r2SCAN+rVV10 predicts that Zr(NEtMe)4 adsorbed on amorphous SiO2 with 4.1 OH per nm² (coverage 0.69 per nm², intact) (remark: one small patch, and a learned potential made the glass; the surface is metastable, as it has a lower form; at best metastable, as a reacted form is lower in r2SCAN+rVV10) has a shortest hydrogen bond (O-H···N, from the surface's H to the acceptor) of 1.60 Å, a largest change in Zr-N bond length on adsorption of 0.086 Å and a largest change in C-N bond length on adsorption of 0.023 Å.